[r2SCAN] Ta3Cr3N (space group Fd-3m): net magnetic moment = 0.1 μB per atom